DFT results

Task: estimate the HSE06 hybrid DFT result for the neutral O vacancy (site 3 of 3) in InAgSe$_2$O$_8$ (C2/m) (36 atoms per supercell, pure elements as reference).
Answer: formation energy E$_f$ 1.25 eV

Task: estimate the DFT (PBEsol) result for a neutral Nb-on-Ti antisite defect in Nb$_2$Ti (I4/mmm) (27-site supercell, μ_Nb at the Nb-rich limit).
Answer: formation energy E$_f$ -0.03 eV

Q: What does DFT (PBEsol) give for a neutral Ti-on-Al antisite defect in Al$_2$Ni$_2$RhIrTi$_2$ (P$\bar{4}$m2) (32 atoms per supercell, pure elements as reference)?
A: The formation energy E$_f$ is 0.87 eV.

Task: estimate the r2SCAN meta-GGA result for a neutral Ti vacancy in TiRhCo2 (P4/mmm) (32-atom cell, from the pure elements) (remark: doubtful: the cells may be in different spin or electronic states, so their differences needn't come from the stated change).
Answer: formation energy E$_f$ 0.32 eV